Calculated properties

Crystal	Space group	Case	Theory	Length of the defect's H-O bond [angstrom]	H···O distance from the defect H atom to the nearest acceptor it points toward [angstrom]
rutile SnO2	P42/mnm	Ga on Sn's site next to interstitial H, charge 0, Cs symmetry	HSE06 at r2SCAN's lattice	0.977	2.169